Calculated properties

* hydroxylated monoclinic HfO2(-111) slab carrying 2.3 bridging and 2.3 terminal OH groups per square nanometer, band of the antisymmetric C-H stretch of CH2 bonded to C and Ga (mixed with the antisymmetric C-H stretch of CH3 bonded to C; one mode per cell) at the reacting site after the step O-H* + GaEt3 → O-GaEt2* + C2H6, 1.3 nm² surface cell: DFT (PBEsol) (remark: not checked against measurements; the product may have lower forms; rough, from few k-points) in-plane infrared intensity Ix + Iy per cell 0.6 km/mol
* AlN(10-10), with one NH2 on each top Al and one H on each top N, band of the bend of NH bonded to Al and Hf (mixed with the Al-N stretch of NH2 bonded to Al; the higher in wavenumber of 2 such; one mode per cell) at the reacting site after the step N-H* + N-Hf(NH2)3* → (N)2Hf(NH2)2* + NH3 (earlier: HfCl4 binds at N-H and loses Cl as HCl, then NH3 replaces the grafted group's Cl with NH2, releasing HCl (three times)), 0.9 nm² cell: rev-vdW-DF2 (remark: the product may have lower forms) harmonic wavenumber 702 1/cm
* gaseous P(NHMe)3, name: tris(methylamino)phosphine: G0W0@ωB97X-D3(BJ)//ωB97X-D3(BJ) binding energy of the occupied level numbered 7 from the HOMO, degenerate sets counted once 13.8 eV, binding energy of the occupied level numbered 8 from the HOMO, degenerate sets counted once 13.8 eV, binding energy of the occupied level numbered 9 from the HOMO, degenerate sets counted once 14.7 eV, binding energy of the occupied level numbered 10 from the HOMO, degenerate sets counted once 14.9 eV, binding energy of the occupied level numbered 11 from the HOMO, degenerate sets counted once 15.3 eV, binding energy of the occupied level numbered 12 from the HOMO, degenerate sets counted once 15.9 eV
* layer-ordered wurtzite AlN with Y on 25% of cation sites, all in every second (0001) cation layer, homogeneous ferroelectric switching via the layered hexagonal (h-BN-like) state, Al36Y12N48 supercell, zero external stress: DFT (PBEsol) ½ΔP on switching, c-axis component 115.5 μC/cm2
* As2Se3 (amorphous), reaction As-Se + HCl → As-Cl + H-Se of one molecule with one As-Se bond, mean of representative bonds, n = 3: r2SCAN on r2SCAN+rVV10 geometries (remark: the same calculation in r2SCAN+rVV10 missed its lab check on reaction energies; a learned potential made the glass; many such bonds gave no path; at some sites it includes a lasting rearrangement of the glass) ΔEr with respect to the isolated gas molecule and the empty glass host (exothermic if < 0) 0.62 eV
* amorphous In-Ga-Zn-O (In:Ga:Zn = 1:1:2), Ga atom (bonded to 4 O; 3.59 Å from the defect) (the higher in coupling of 2 such) at an O vacancy holding two H (charge 0; as two H on metals; the missing O was bonded to 1 In, 1 Ga and 2 Zn; nearest metals In at 2.1 Å, Zn at 2.1 Å, Zn at 2.1 Å, Ga at 2.5 Å and Zn at 3.4 Å): LAK on r2SCAN geometries (remark: such values missed their lab check; a learned potential made the glass) ⁷¹Ga NMR quadrupolar coupling parameter C_Q 11.9 MHz
* beta-Ga2O3 in C2/m, no. 12, Li_i-Al_Ga associate, net charge +1, at the Ga lattice position having 6 O atoms 1.94 to 2.07 Å away: r2SCAN meta-GGA net atomic charge from Bader analysis for one O atom 1.0 Å from the center of the defect -1.43 e, net atomic charge from Bader analysis for one O atom 2.0 Å from the center of the defect -1.39 e, net atomic charge from Bader analysis for one O atom 2.3 Å from the center of the defect -1.40 e, net atomic charge from Bader analysis for one O atom 2.5 Å from the center of the defect -1.34 e, net atomic charge from Bader analysis for one Ga atom 2.5 Å from the center of the defect 1.88 e, net atomic charge from Bader analysis for one Ga atom 2.6 Å from the center of the defect 1.89 e
* gaseous SnH2(NH2), name: amidodihydridotin: binary-encounter-Bethe (BEB) theory on G0W0 levels//ωB97X-D3(BJ) (remark: this method missed its lab check) peak total electron-impact ionisation cross-section 8.21 Å²
* aqueous conversion of [Cu(NO3)(OH)(H2O)4] (octahedral, doublet, ligand bound by 1 O) to [Cu(NO3)(OH)(H2O)2] (square planar, doublet, ligand bound by 1 O), balanced by liquid water; ligand, in any protonation state: nitrate: LC-ωPBE-D3(BJ)/SMD//B3LYP-D4 with no outer waters (remark: not checked against measurements) standard Gibbs free energy change at 25 °C -16.3 kJ mol⁻¹
* amorphous In-Ga-Zn-O (In:Ga:Zn = 1:2:1), Zn atom (bonded to 4 O; 2.90 Å from the defect) at an O vacancy (charge 0; the missing O was bonded to 1 In and 2 Ga; nearest metals Ga at 1.5 Å, Ga at 1.6 Å, In at 2.3 Å, Zn at 2.9 Å and Zn at 2.9 Å): LAK on r2SCAN geometries (remark: such values missed their lab check; a learned potential made the glass) zinc-67 quadrupolar coupling C_Q 14.5 MHz
* freestanding (101)-oriented tetragonal ZrO2 (P42/nmc) thin film with a thickness of 6 cation layers, 2 adsorbed H2O per face per 45 Å² surface unit cell, indices based on a 3.6 × 3.6 × 5.2 Å unit cell: one-shot HSE06 on r2SCAN+rVV10 orbitals and geometries (remark: this method missed its lab check; sensitive to the arrangement of H; the k-mesh can miss a band edge) ionisation potential from the bulk valence band maximum averaged over the two faces 7.69 eV
* hydroxylated α-Al2O3(0001), with 15.3 bridging OH per nm², band of the torsion of OH bonded to Mo (mixed with the bend of OH bonded to two Al; antisymmetric Al-O stretch of OH bonded to two Al; one mode per cell) at the reacting site after the step O-MoF5* + H2O → O-MoF4(OH)* + HF (earlier: MoF6 binds at O-H and loses F as HF), 1.4 nm² cell: r2SCAN+rVV10 (remark: such values missed their lab check in r2SCAN+rVV10; the product may have lower forms; less sure, as it couples to atoms that were held) harmonic wavenumber 547 1/cm
* gas-phase dissociation SnMe3(OSiH3) → SnMe3 + SiH3O: CCSD(T)//ωB97X-D3(BJ) (remark: not checked against measurements) bond dissociation energy at 0 K 4.52 eV
* aqueous HF2⁻ attack on the Sn-O bond joining Sn(CH3)2(OH) and OSn(OH)2CH3 in a tin-oxo resist cluster model, 1 M etchant, 3 more waters treated explicitly, bond from the metal to the incoming group forms first: ωB97M-V/C-PCM//B3LYP-D4 (remark: this method missed its lab check; the metal has fewer neighbors than in many solids, so may react far more easily than its film; the metal may hold too few waters; ωB97M-V's barriers on metals are below measured ones; forms with a further bridge, which can be much lower, were left out) Gibbs free energy barrier at 25 °C (largest rise from the reactants or any preceding minimum) 44.0 kJ mol⁻¹, base-10 logarithm of the per-bond Eyring rate in s⁻¹ at 25 °C and an etchant concentration of 1 mol L⁻¹ 5.1
* initially clean Si(100)-p(2×2) (asymmetric dimers) with 1.7 HF/nm² added, recoil ejection of SiF from the surface, SiF with 3 Si-Si bonds to the surface given a translational kick straight out along the normal, its Si starting 1.50 Å under the highest atom, in a 1.18 nm² cell at 0 K: PBEsol on r2SCAN geometries (remark: the same calculation in r2SCAN missed its lab check on differences between elements' cohesive energies) neutral SiF removal energy at frozen geometry 6.22 eV
* reaction Ru(C2H5)Cp(CO)2* → Ru(C2H5)Cp(CO)* + CO* on Ru(10-15) precovered with 8.9 NH per nm², supercell area of 1.69 nm²: harmonic transition-state theory on RPBE//rev-vdW-DF2 (remark: may be too fast, as any rise to the separated fragments isn't counted) common logarithm of the reaction probability per surface collision from the gas phase at 300 °C, layer blocking not included -20.7
* P on Si's site with added H near the interface of HfO2 on Si(001), 0.4 Å into the Si from interface 1, the upper (001) face of Si against HfO2: HISS (remark: one site in one model; includes a wider rearrangement of the stack; not checked against measurements) energy of passivation with H2 molecules as the source or sink of atoms (EF midway between the Si VBM and CBM, negative if exothermic) 0.60 eV
* near-interface Si vacancy in SiO2/Si0.75Ge0.25(001) with the Si0.75Ge0.25 strained to match Si, at a depth of 3.5 Å in the Si0.75Ge0.25 from interface 1, with 1 Ge + 3 Si as nearest neighbors: HSE06 hybrid DFT (remark: one site in one model; a nearby site is lower; a lower state of another sort isn't counted; includes a wider rearrangement of the stack; not converged with the cell's size; this method missed its lab check) thermodynamic charge-state transition energy (0/-1) from the valence band top of Si0.75Ge0.25 0.43 eV, trap level (0/-1) below EC of Si0.75Ge0.25 0.49 eV, ε(0/-1) − E_VBM, a-SiO2 4.16 eV, depth of the (0/-1) defect level below the conduction band edge of amorphous SiO2 3.31 eV, thermodynamic charge-state transition energy (-1/-2) from the valence band top of Si0.75Ge0.25 0.75 eV, trap level (-1/-2) below EC of Si0.75Ge0.25 0.17 eV
* shorted metal-ferroelectric-metal structure of Pca2_1 ZrO2(111) with Ru(0001) as top and bottom electrodes, 6 cation planes thick, hcp Ru strained to fit the film, abrupt single-domain model, polarization counted from cubic fluorite, with 1/2 N added for each outermost cation at its top interface: r2SCAN+rVV10 (remark: not checked against measurements) ΔΦBn (mean of top and bottom interfaces, up minus down polarization) -0.03 eV, ΔE (Pup state minus P_down state) -0.45 J/m², top-electrode voltage at which both polarization states are equally stable (to first order) 0.64 V
* gaseous MoCpCl(CO), name: carbonylchloro(cyclopentadienyl)molybdenum: binary-encounter-Bethe (BEB) theory on Hartree-Fock orbitals with an ωB97M-V threshold (remark: not checked against measurements) Maxwellian electron-impact ionization rate coefficient at Te = 2 eV 8.6e-16 m³/s
* NH2/NH-terminated β-Si3N4(0001) (6.0 and 6.0 nm⁻², respectively), reaction N-Zr(NEtMe)3* + NH3 + NH3 → N-Zr(NH2)(NEtMe)2* + HNEtMe + NH3 (co-reactant's ligand exchange; following N-H* + Zr(NEtMe)4 → N-Zr(NEtMe)3* + HNEtMe; the grafted Zr is bonded to one NH and one NH2 of the surface), cell area 1.50 nm²: transition-state theory on HSE06-D3(BJ)//r2SCAN+rVV10 (remark: r2SCAN+rVV10 missed its lab check on barriers; a higher saddle may lie on the way) log10(kf/s⁻¹) at 100 °C starting from the adsorbed pre-reaction complex -4.1, log10(kf/s⁻¹) at 200 °C starting from the adsorbed pre-reaction complex -0.8, log10(kf/s⁻¹) at 300 °C starting from the adsorbed pre-reaction complex 1.4, log10(kf/s⁻¹) at 400 °C starting from the adsorbed pre-reaction complex 2.9
* anosovite-type Ta3N5, Co_Ta, occupying the 4c position with 6 neighbouring N at an average of 2.08 Å, chemical potentials 0 eV (Co) and -1.68 eV (Ta) measured from their elemental values: r2SCAN with HSE06 band edges (remark: not checked against measurements) formation energy (charge -4, Fermi level at VBM) 11.12 eV, formation energy with the Fermi level at midgap 4.57 eV
* the reaction (CH3)3CNH2* → CH3C(CH2)(CH3)NH2* + H* on Mo(110) precovered with 1.1 PhMe per nm², 1.75 nm² cell: optB88-vdW//rev-vdW-DF2 (remark: the same calculation in rev-vdW-DF2 missed its lab check on clean surfaces' barriers) activation energy from the adsorbed reactant 0.76 eV
* Ir(111) (clean), band of the symmetric Mo-O stretch of O bonded to Ir and Mo (one mode per cell) at the reacting site after the step MoO2Cl2 → MoO2Cl* + Cl*, 1.0 nm² surface cell: r2SCAN+rVV10 (remark: such values missed their lab check in r2SCAN+rVV10; the product may have lower forms) harmonic wavenumber 811 1/cm